Formula  Space group  Case  Functional  Remark  Result
Cs₃H₂F  I4/mmm  O_F defect, 1 of 5 replaced  DFT (PBEsol)  doubtful: the moment doesn't fit the electron count, so bands are partly filled on this k-mesh  calculated widest band gap in the vicinity of the Fermi level 2.490 eV; calculated energy separation between the highest filled and lowest empty states 0.000 eV
HgSn₂Pb₃Se₆  P1̄  Al_Pb defect (site 2 of 2), 1 of 9 replaced  DFT (PBEsol)  -  cell parameter a 4.200 Å; lattice parameter b 8.425 Å; c-axis length 9.462 Å; doped-site bond distance d_avg, averaged over the 6 nearest neighbours 2.690 Å; atomic volume change ΔΩ/Ω0 -0.768 %
Sn₂PbSrO₆  Imm2  neutral Vac_O defect (site 2 of 3), pure-element reservoirs, 30-atom supercell  MS-PBEl  doubtful: it includes the strain energy of another functional's geometry  E_f 3.9 eV
wolframite-type MoMgO₄  P2/c  (001) face, 9.8 Å thick layer  DFT-LDA  doubtful: it includes the strain energy of another functional's geometry  surface formation energy 1.4 J m⁻²
Hg2SeTe  Pmn21  (100) surface, 13.4 Å film  DFT (PBEsol)  -  surface formation energy 0.2 J m⁻²
Ga₅PAs₂Sb₂  Cm  (010) face, 6.1 Å thick layer  DFT (PBEsol)  -  E_vac − E_CBM 4.8 eV
AlPtRuTi  P4mm  (110) face, 6.6 Å thick layer  r2SCAN meta-GGA  -  D(E) averaged from about 0.2 eV below to about 0.2 eV above EF 0.436 states/eV per atom
Ir₄Mg  -  (110) slab, approx. thickness: 13 Å, orientation: {210} (parent cubic basis)  HSE06 hybrid DFT  -  vacuum work function 5.1 eV